Calculated properties

| Compound | Case | Method | Remark | Result |
|---|---|---|---|---|
| clean ruthenium (0001) surface | reaction Hf(MeCp)2Me(OMe) → C14H19HfO* + H* (by C-H scission; Hf(MeCp)2Me(OMe) = methoxo(methyl)bis(methylcyclopentadienyl)hafnium) at a full inhibitor layer of trimethoxy(propyl)silane (bound by Si(nPr)(OMe)3 → SiC6H15O3* + ½ H2; 1.9 per nm²), 1.57 nm² supercell | r²SCAN+rVV10 | - | Bader charge of the reacting C atom at the transition state -0.08 e; Bader charge of the reacting H atom at the transition state -0.16 e |
| clean copper (111) surface | reaction Hf(OtBu)4 → C16H35HfO4* + H* (by C-H scission; Hf(OtBu)4 = tetrakis(tert-butoxo)hafnium) at a full inhibitor layer of aniline (bound by aniline → C6H6N* + ½ H2; 5.4 per nm²), less one molecule per cell,, 1.48 nm² supercell | r²SCAN+rVV10 | - | Bader charge of the reacting C atom at the transition state -0.17 e; Bader charge of the reacting H atom at the transition state -0.13 e |
| clean tungsten (110) surface | reaction nPrCOOH → C4H7O2* + H* (by C-H scission; nPrCOOH = butanoic acid), 1.13 nm² supercell | r²SCAN+rVV10 | - | Bader charge of the reacting C atom at the transition state -0.11 e; Bader charge of the reacting H atom at the transition state -0.19 e |
| 4H-SiC(0001), with one H on each top Si atom | etch step (*C)3SiH + HF(g) → (*C)2SiHF + *CH (HF breaking the Si-C back bond), 0.98 nm² cell | r²SCAN+rVV10 | on the hexagonally stacked one of this polytype's two terraces; charges from the smooth valence density | Bader charge of the reacting C atom at the transition state -2.59 e; Bader charge of the reacting Si atom at the transition state 2.76 e; Bader charge of the reacting F atom at the transition state -0.80 e; Bader charge of the reacting H atom at the transition state 0.56 e |
| clean molybdenum (110) surface | reaction Ru(EtCp)2 → C14H17Ru* + H* (by C-H scission; Ru(EtCp)2 = bis(ethylcyclopentadienyl)ruthenium) at a full inhibitor layer of aniline (bound by aniline → C6H6N* + ½ H2; 2.6 per nm²), 1.54 nm² supercell | r²SCAN+rVV10 | an unconfirmed saddle | Bader charge of the reacting C atom at the transition state -0.08 e; Bader charge of the reacting H atom at the transition state -0.27 e |